With r2SCAN with HSE06's shift, we obtain for non-crystalline arsenic-tellurium-selenium (26 at.% As, 28 at.% Te and 46 at.% Se) (remark: a learned potential made the glass; this method failed a lab check: Tauc gap, between like materials) a calculated Tauc gap of 1.068 eV.
Calculations on non-crystalline Si18.2Y11.6Al6.5O63.6 with r2SCAN+rVV10 (remark: a learned potential made the glass) yield a dielectric constant (electronic part) of 2.83 and a static relative permittivity of 9.07.